DFT-LDA gives Sn3Si (space group R3m) a volume per atom of 29.3 Å³ per atom.

MACE-MPA-0 (machine-learned potential) predicts that BaPbTi2O6 (space group Pm) has a volume per atom of 13.3 Å³ per atom.